Simulation summary

r²SCAN+rVV10 run on CsRbCl6 [P2/m] finished: hole eff. mass (23° from [101]) = 4.9 m₀, hole eff. mass (2° from [10−1]) = 7.8 m₀, hole eff. mass (b direction) = 10 m₀
r²SCAN+rVV10 run on CsRb3Cu2As2 [Pm] finished: absolute value of eQV_zz/h at the copper nucleus = 49.4 MHz, highest Cu NQR frequency = 24.7 MHz
r²SCAN+rVV10 shifted to the HSE06 gap run on KLaGeS4 [P21] finished: static refractive index n(0) = 2.20, high-frequency relative permittivity = 4.85, refractive index n (λ = 589 nm) = 2.30, long-wavelength birefringence = 0.083, birefringence (λ = 589 nm) = 0.102, V-number = 18
r²SCAN+rVV10 run on 2H-VTe2 [P63/mmc] finished: bulk/shear modulus ratio = 2.25, compressional wave velocity = 2.97 km/s, speed of sound (transverse waves) = 1.57 km/s, average sound speed v_avg = 1.76 km/s, characteristic Debye temperature Θ = 177 K, κL,min = 0.39 W/(m·K)
r2SCAN run on Ag5Au2Zn5 [C2/m] finished: formation energy from the elements = -0.09 eV atom⁻¹
r2SCAN run on FrZn2F6 [P-31m] finished: resistivity–mean free path product along the worst axis = 672 ×10⁻¹⁶ Ω m², transport spin polarization Pt = -100 %
r2SCAN run on TaIr2Pd [P4/mmm] finished: absolute value of eQV_zz/h at the palladium nucleus = 35.0 MHz, highest Pd NQR frequency = 10.5 MHz
r2SCAN run on Nb2W3Mo [Imma] finished: formation energy from the elements = -0.05 eV atom⁻¹
r²SCAN+rVV10 run on Mn2RhTe6 [P-31m] finished: Te-site Vzz = 6.77 ×10²¹ V/m², ηQ(Te) = 0.82
HSE06 run on NiPtTeO6 [P42nm] finished: magnitude of the largest Ni magnetic moment within atomic spheres = 1.70 Bohr magnetons
r2SCAN run on quaternary Heusler MnFeCoGa [F-43m] finished: PDOS(EF) of manganese 3d orbitals per eV per atom of Mn = 0.29, PDOS(EF) of iron 3d orbitals per eV per atom of Fe = 0.74, PDOS(EF) of cobalt 3d orbitals per eV per atom of Co = 0.48, PDOS(EF) of gallium 4s orbitals per eV per atom of Ga = 0.008, PDOS(EF) of gallium 4p orbitals per eV per atom of Ga = 0.12
r2SCAN run on Pt2CuB2 [I4/mmm] finished: bulk modulus K = 212 GPa